Computed values

| compound | symmetry | system | functional | remark | ΔE_sub [eV] |
|---|---|---|---|---|---|
| tetragonal Sn2Ge5Si | I-4, tetragonal | boron-for-silicon substitution (B(Si)), 1 out of 4 | RPBE | doubtful: it includes the strain energy of another functional's geometry | 1.06 |
| FeSi-type RuGe | - | antimony-for-germanium substitution (Sb(Ge)), 1 out of 16 | PW91 | doubtful: it includes the strain energy of another functional's geometry | 1.01 |
| C15 KBi2 | - | antimony-for-bismuth substitution (Sb(Bi)), 1 out of 16 | DFT-r2SCAN | - | 0.05 |
| orthorhombic PbSe | Cmcm, orthorhombic | antimony-for-selenium substitution (Sb(Se)), 1 out of 12 | LAK | doubtful: it includes the strain energy of another functional's geometry | 2.44 |
| trigonal Ge3C | P-3m1, trigonal | antimony-for-germanium substitution (Sb(Ge)) (next to 4 Ge), 1 out of 24 | DFT-PBE | - | 1.38 |
| hexagonal LiPt2Sn | P63/mmc, hexagonal | zinc-for-lithium substitution (Zn(Li)), 1 out of 8 | DFT-PBE | - | 0.52 |
| triclinic Bi3SbTe6 | P1, triclinic | arsenic-for-tellurium substitution (As(Te)) (site 1 of 6), 1 out of 18 | DFT (LDA) | doubtful: it includes the strain energy of another functional's geometry | 0.82 |
| AlBNP | P-6m2 | C substituting for N, 1 in 12 | r2SCAN+rVV10 | doubtful: it includes the strain energy of another functional's geometry | 4.12 |
| wurtzite AlN | P63mc | Ga substituting for Al, 1 in 24 | PBE+D3(BJ) | doubtful: it includes the strain energy of another functional's geometry | 1.96 |
| monoclinic WMo3S6Se2 | Cm, monoclinic | bismuth-for-molybdenum substitution (Bi(Mo)) (site 3 of 3), 1 out of 6 | DFT-PBE | doubtful: it includes the strain energy of another functional's geometry | 6.54 |
| rhombohedral MgZnSi2O6 | R3, rhombohedral | bismuth-for-magnesium substitution (Bi(Mg)), 1 out of 4 | PET-OMat-S (machine-learned potential) | - | 6.90 |
| monoclinic InAl2N3 | Cm, monoclinic | carbon-for-nitrogen substitution (C(N)) (site 2 of 6), 1 out of 18 | r2SCAN+D3(BJ) | doubtful: it includes the strain energy of another functional's geometry | 4.36 |
| TiSiC2 | P3m1 | Al substituting for Si (site 1 of 2), 1 in 8 | DFT-r2SCAN | - | 1.41 |
| WMoTe4 | P-6m2 | Se substituting for Te (next to 3 W), 1 in 16 | rVV10 | - | -0.63 |
| AgCdVO4 | Pnma | Cu substituting for Ag, 1 in 4 | WC | doubtful: it includes the strain energy of another functional's geometry | -0.03 |
| zinc-blende AlAs | F-43m | P substituting for As, 1 in 16 | DFT-r2SCAN | doubtful: it includes the strain energy of another functional's geometry | -0.21 |
| tetragonal Ag2O | P42/nnm, tetragonal | nitrogen-for-oxygen substitution (N(O)), biaxial ε∥ = -1.6% on (001), doping level 1/8 | DFT-PBE | - | 2.96 |
| triclinic NbWS3Se | P1, triclinic | bromine-for-selenium substitution (Br(Se)) (next to 2 Nb and 1 W), 1 out of 4 | r2SCAN+D3(BJ) | - | -0.51 |
| Ag2GaAlO4 | P-3m1 | Sn substituting for Ga, 1 in 4 | MACE-MPA-0 (machine-learned potential) | - | 1.18 |
| SnGe | P63mc | P substituting for Ge, 1 in 18 | DFT (LDA) | doubtful: it includes the strain energy of another functional's geometry | 0.33 |
| rhombohedral Zn3InGaO6 | R3m, rhombohedral | cadmium-for-indium substitution (Cd(In)), 1 out of 4 | DFT-r2SCAN | - | 3.09 |
| Si4GeC3 | P-43m | N substituting for Ge, 1 in 4 | DFT-r2SCAN | doubtful: it includes the strain energy of another functional's geometry | -4.82 |
| cubic Hg4Te3Se | P-43m, cubic | antimony-for-selenium substitution (Sb(Se)), 1 out of 4 | PET-OMAD-S (machine-learned potential) | - | 0.87 |
| PdGa5 | I4/mcm | Si substituting for Ga (2-fold site), 1 in 20 | DFT-PBEsol | - | 0.53 |